First-principles data

the gas-phase dissociation AlH(AsH3) → Al(AsH3) + H; ωB97M-V//ωB97X-D3(BJ) (remark: not checked against measurements; the neutral has a lower form); bond dissociation energy D_0 3.10 eV
intermediate formed when MoO2I2 undergoes gas-phase ligand exchange with BH3 to yield MoH(O)2I and BH2I, singlet, with both the reactant and the product bonds; ωB97X-D3(BJ); r_Mo–I (bond cleaved in the reaction) 2.75 Å; bond order (Mayer) of the Mo–I bond broken on going from reactants to products 0.66; r_B–H (bond cleaved in the reaction) 1.23 Å; bond order (Mayer) of the B–H bond broken on going from reactants to products 0.79; Mo-H internuclear distance for the bond formed in going from reactants to products 2.15 Å; Mayer bond order of the new Mo–H bond made by the reaction 0.16
AlN(0001) with NH2 and NH3 coadsorbed in a 3:1 ratio and occupying all top-layer Al sites, band of the torsion of NH2 bonded to Al (mixed with the wag of NH2 bonded to Al; the higher in wavenumber of 2 such; one mode per cell), 1.0 nm² surface cell; r2SCAN+rVV10 (remark: the slab has an unscreened polarization field); vibrational frequency in the harmonic approximation 614 1/cm
wurtzite ZnO [P63mc], B on Zn's site; HSE; dNN(B–O) at q = +1 1.52 Å; distance of the B atom from the lattice site, charge +1 0.01 Å
a-InGaZnO4, In atom (neighbours O at 1.99, 2.12 and 2.20 Å; H at 1.81 Å; nearest metal Ga at 3.17 Å; 1.81 Å from the defect) at an O vacancy holding one H (charge +1; as H on metal; the missing O was bonded to 3 In and 1 Zn; nearest metals In at 2.1 Å, In at 2.3 Å, In at 2.4 Å, Zn at 2.4 Å and Zn at 3.0 Å); r2SCAN ΔSCF (remark: not checked against measurements; a learned potential made the glass; without the cell's charged background, about 0.2 eV higher per unit of positive charge); In 3d BE shift vs. mean In BE of the defect-free film 0.11 eV
one Cu atom in Rh(111) (substitutional site, top surface layer); rev-vdW-DF2 (remark: this method missed its lab check on pure metals); ΔE_sub (Cu from Cu(s), Rh to Rh(s)) -0.04 eV; ΔE_seg (this site minus the equivalent site at 4.3 Å depth) -0.56 eV
a shorted capacitor of wurtzite Al0.67Sc0.33N (0001) between Ti-ended TiN(111) electrodes, 12 cation planes thick, ordered alloy with zigzag chains of the rarer cation, rock-salt TiN strained to fit the film, abrupt single-domain model, at the interface that the polarization points away from; r2SCAN+rVV10 (remark: not checked against measurements; the electrode is strained by up to 5.6%); distance between the film's outermost cation plane and the first electrode plane 2.46 Å; buckling Δz of the first electrode plane 0.09 Å; Bader charge per unit area of the electrode half nearer the interface 5.88 e/nm²; mean N Bader charge (outermost N sites of the film) -2.18 e; maximum height of the film's N atoms above its outermost cation plane 0.85 Å
the gas-phase dissociative ionization e⁻ + BBr → B + Br⁺ + 2 e⁻; PBE0-D3(BJ)//ωB97X-D3(BJ) (remark: not checked against measurements); thermochemical threshold at 0 K 16.16 eV
the reaction SiClCH3* → CH3* + SiCl* on Si-terminated CoSi2(111); harmonic transition-state theory on RPBE//rev-vdW-DF2; 200 °C forward rate constant, log10(k/s⁻¹) -2.0; 300 °C forward rate constant, log10(k/s⁻¹) 0.6; 400 °C forward rate constant, log10(k/s⁻¹) 2.4; common logarithm of the rate constant of the back reaction in s⁻¹ per site, at 300 °C and unit coverages 0.9
the gas-phase reaction GeF4(PH3) → GeF4 + PH3; r2SCAN-D4//PBE0-D3(BJ) (remark: not checked against measurements); bond-breaking enthalpy at 298 K 14.9 kJ mol⁻¹
isolated neutral Al–Nb diatomic system, unrestricted formalism, lowest electronic state obtained; scalar-relativistic PBE0 (remark: unlike r2SCAN's); excess of α over β electrons at an interatomic distance of 0.2 Å 2
bare Si(001)-2×1, band of the scissor of BH2 bonded to two Ge (one mode per cell) at the reacting site after the step BH3(g) → BH2* + H* (at the two atoms of one dimer (bare Ge and bare Ge)), 2.4 nm² surface cell; GGA-PBEsol (remark: the product may have lower forms); vibrational frequency in the harmonic approximation 1017 1/cm
adlayer of Me-amd on Al-terminated RuAl(100), 1.61 nm² cell, Me-amd: N,N'-dimethylacetamidinate; rev-vdW-DF2 (remark: not checked against measurements); adlayer energy of formation normalized per adsorbate, 0.6 adsorbates per nm², reference gases CH4, NH3 and H2 2.09 eV; adlayer energy of formation normalized per adsorbate, 1.2 adsorbates per nm², reference gases CH4, NH3 and H2 2.06 eV; adlayer energy of formation normalized per adsorbate, 1.9 adsorbates per nm², reference gases CH4, NH3 and H2 2.07 eV; adlayer energy of formation normalized per adsorbate, 2.5 adsorbates per nm², reference gases CH4, NH3 and H2 2.05 eV; adlayer energy of formation normalized per adsorbate, 3.1 adsorbates per nm², reference gases CH4, NH3 and H2 2.17 eV; adlayer energy of formation normalized per adsorbate, 3.7 adsorbates per nm², reference gases CH4, NH3 and H2 2.43 eV
a-Si3N4 surface bearing 4.3 NH2 groups and 4.3 NH groups per nm², reaction N-H* + Hf(MeCp)2Me(OMe) → N-Hf(MeCp)2Me* + MeOH (Hf(MeCp)2Me(OMe) = methoxo(methyl)bis(methylcyclopentadienyl)hafnium) at a full inhibitor layer of acetylacetone (enol) (bound by Hacac + NH2* → C5H7O2* + NH3; 3.4 per nm²), less one molecule per cell,, surface cell area 1.16 nm²; optB88-vdW//r2SCAN+rVV10 (remark: not checked against measurements; a higher saddle may lie on the way; a spectator ligand has slipped on or left its metal; its edge-sharing tetrahedra may be unusually reactive; one patch of a glass that a learned potential made; the slab has a lower form); ETS − E(separated reactants) 2.18 eV; activation energy from the adsorbed state 3.38 eV; change in transition-state energy on inhibition, inhibited minus uninhibited, most favourable site on each surface 2.41 eV
CHF2⁻ formation from CF3CHFCHF2 by gas-phase DEA with loss of neutral CF3CHF, parent molecule: 1,1,1,2,3,3-hexafluoropropane; r2SCAN-D4//ωB97X-D3(BJ) (remark: not checked against measurements); thermochemical threshold at 0 K 3.05 eV
gaseous MoSCl4, name: tetrachlorosulfidomolybdenum; PBE0-D3(BJ)//ωB97X-D3(BJ) (remark: not checked against measurements); vertical ionization potential 10.35 eV; adiabatic ionisation energy to the rearranged cation 8.90 eV; vertical EA 3.79 eV; electron affinity E(optimized neutral) − E(optimized anion) 4.03 eV; vertical detachment energy of the anion 4.15 eV